Task: estimate the Ziman's formula (on r2SCAN's electron-phonon coupling, with PBEsol's spin-orbit correction) result for Y4Mg3Sn (Im-3m) (spin-orbit: if heavy).
Answer: rise of the phonon-limited resistivity with temperature at 300 K in r2SCAN, with any correction for spin-orbit coupling 0.355 % per K

Task: estimate the r2SCAN result for BaZn(CO3)F2 (P63/m, #176).
Answer: lattice thermal conductivity along a at 300 K by the Boltzmann equation in r2SCAN 1.82 W/(m K), lattice thermal conductivity along b at 300 K by the Boltzmann equation in r2SCAN 1.82 W/(m K), lattice thermal conductivity along c at 300 K by the Boltzmann equation in r2SCAN 1.97 W/(m K), free path beyond which half of the heat is carried at 300 K by the Boltzmann equation in r2SCAN 11.3 nm, mean lattice thermal conductivity with one isotope of each element at 300 K by the Boltzmann equation in r2SCAN 1.88 W/(m K) and share of the heat-carrying phonons' scattering that is by four-phonon collisions at 300 K by the Boltzmann equation in r2SCAN 12.0 %

Q: What does r2SCAN give for Hf5VSi4 (P4/m, #83)?
A: The density is 10.15 g/cm³, the energy above competing phases is 30 meV/atom, the cohesive energy is 6.31 eV/atom and the states at Fermi level is 0.39 per eV per atom.

In the lab, BP (zincblende, F-43m) shows a thermal conductivity of 4.6 W/(cm K).
Task: estimate the Boltzmann equation in the hybrid HSE06 result for wurtzite BP.
Answer: share of the lattice thermal conductivity that is tunnelling between modes at 300 K by the Boltzmann equation in HSE06 0.01 %, ratio of the best direction's lattice thermal conductivity to the worst's at 300 K by the Boltzmann equation in HSE06 1.24, lattice thermal conductivity in HSE06 at 300 K in the worst direction 408.1 W/(m K), mean width of the phonons, as a share of their frequency, at 300 K by the Boltzmann equation in HSE06 0.14 % and mean lattice thermal conductivity at 300 K by the Boltzmann equation in HSE06 472.32 W/(m K)